{"formula": "dysprosium-doped tetragonal ZrO2 (space group P42/nmc) with Dy on 18.8% of its cation sites and compensating vacancies on 4.69% of its O sites", "case": "cell and ions relaxed to zero stress, single Zr26Dy6O61 SQS cell", "xc": "r2SCAN+rVV10", "remark": "nearer to cubic than to tetragonal", "average volume per cation [Å³]": 34.11}
{"formula": "4H-silicon carbide", "case": "Al at the Si position (Al_Si), 4H polytype, -1 charge state, Si site with 4 C neighbors at 1.89–1.90 Å", "xc": "r²SCAN", "C Bader charge (mean of 4 atoms, 2.0 Å from defect centre) [e]": -2.79, "Si Bader charge (mean of 11 atoms, 3.1 Å from defect centre) [e]": 2.73}
{"formula": "reaction (Cp)* → cyclo[CCHCHCHCH]* + H* on Si-terminated tetragonal MoSi2(112)", "xc": "harmonic transition-state theory on rev-vdW-DF2", "remark": "this method missed its lab check on barriers; the surface itself rearranges", "log10(kf/s⁻¹) at 200 °C": -0.1, "log10(kf/s⁻¹) at 300 °C": 2.4, "log10(kf/s⁻¹) at 400 °C": 4.2}
{"formula": "wurtzite AlN with 8.33% La on the cation sublattice", "case": "(0001)-oriented film at -1% epitaxial strain, biaxial, one Al44La4N48 special quasirandom structure, uniform switching through the hexagonal layered (h-BN-type) phase", "xc": "r2SCAN+rVV10", "remark": "this method missed its lab check; real films switch at far lower fields", "forward intrinsic coercive field (maximum-slope estimate from the switching path) [MV/cm]": 43.6, "intrinsic switching field from the maximum slope of the energy path, backward [MV/cm]": 42.2}
{"formula": "scandium-doped tetragonal Hf0.5Zr0.5O2 (space group P42/nmc) with Sc on 6.25% of its cation sites and compensating vacancies on 1.56% of its O sites", "case": "coherent with the (111) plane of the polar phase at -3% biaxial strain, in its own most stable orientation, one SQS supercell (Hf15Zr15Sc2O63)", "xc": "r2SCAN+rVV10", "remark": "not checked against measurements; the tetragonal cell is distorted, and is tetragonal only on average", "direction-averaged optical permittivity": 4.74}
{"formula": "BN", "sg": "F-43m", "case": "interstitial B, charge +2, spin 1/2, about C3v symmetry, nucleus: B with 4 N at 1.47 to 1.71 Å and 1 B at 1.72 Å, 1.72 Å from the atom with the most spin, mean of 3 alike", "xc": "HSE", "remark": "this charge is never the stable one; in a test radical the isotropic part was over 25% off the all-electron value", "boron-11 hyperfine tensor eigenvalue closest to zero [MHz]": 1.59, "principal ¹¹B hyperfine coupling constant with the second-largest absolute value [MHz]": -9.46, "boron-11 HFC principal value (largest in magnitude) [MHz]": -10.6, "core-polarization contribution to the ¹¹B isotropic hyperfine coupling constant [MHz]": -1.26}
{"formula": "amorphous InGaZnO_x (In/Ga/Zn molar ratio 2/1/1)", "case": "O atom (bonded to 1 Ga and 3 Zn; 2.84 Å from the defect) at an O vacancy (charge 0; the missing O was bonded to 2 Ga and 1 Zn; nearest metals Zn at 1.5 Å, Ga at 1.6 Å, Ga at 2.3 Å, Ga at 2.5 Å and Ga at 3.4 Å)", "xc": "r²SCAN", "remark": "not checked against measurements; a learned potential made the glass; with the core hole its sign may differ", "initial-state O 1s core-level binding energy shift relative to the O average in the defect-free film [eV]": 0.59, "initial-state O 1s core-level binding energy shift relative to the same atom in the defect-free structure [eV]": 0.05}
{"formula": "antipolar orthorhombic (Pbca) ZrO2 with Be on 9.38% of the cation sites and compensating vacancies on 4.69% of the O sites", "case": "stress-free, one quasi-random Zr29Be3O61 cell", "xc": "r²SCAN", "remark": "not checked against measurements", "calculated bandgap energy (counting any defect levels) [eV]": 4.15}